Simulation summary

We ran r²SCAN on Sr2CoScAsO3 (P4/nmm) and found that its cell volume per atom is 15.8 Å^3/atom.